When an unsupported (101) thin film of polar orthorhombic HfO₂ (space group Pmn21) with a thickness of 6 metal-atom layers (indexed on a 3.4 × 5.1 × 3.8 Å cell, 1×2 cell, with 1 × (O²⁻ added on the positive face and O²⁻ taken off on the negative face) per 52 Å² cell) is calculated with HSE06 on r2SCAN+rVV10 geometries (remark: not checked against measurements; includes the effect of the field from its faces' net charge; it may have no barrier to the lower form; rough, as the bare film leaves this phase; only metastable), the energy change relative to the bare film per pair of surface charges added (negative = favorable) is 4.151 eV.

We ran LDA on r2SCAN+rVV10 geometries on a free-standing (001) film of 2 cation layers cut from polar orthorhombic (Pca21) ZrO2 (polar axis c, with 2 H2O taken up on each face and 1 × (H⁺ taken off on the positive face and H⁺ added on the negative face) per 27 Å² cell) (remark: not checked against measurements; rough, as the bare film leaves this phase) and found that its H₂O adsorption energy per cell relative to the bare film (negative = favorable) is -7.122 eV.

When a free-standing (011) film of 8 cation layers cut from polar orthorhombic (Pca21) Hf0.5Zr0.5O2 (polar axis c, Hf and Zr in alternate planes, with 3 × (O replaced by 2 F) on each face per 37 Å² cell) is calculated with PBEsol on r2SCAN+rVV10 geometries (remark: not checked against measurements; includes the effect of the field from its faces' net charge; rough, as the bare film leaves this phase), the reaction energy relative to the bare film per O replaced by 2 F, consuming HF and releasing H₂O (negative if favorable) is -1.502 eV.

We ran r2SCAN+rVV10 on a freestanding GaN thin film with (0001) orientation and 2 cation layers derived from the wurtzite structure (P63mc) (2×2 cell, with 1 × (N³⁻ added on the positive face and N³⁻ taken off on the negative face) per 35 Å² cell, faces named by its polarization as cut) (remark: not checked against measurements; the film left that phase as it relaxed, and what it became depends on the search; the phase may yet survive in DFT; rough, as the bare film leaves this phase) and found that its energy change relative to the bare film per pair of surface charges added (negative = favorable) is 4.374 eV.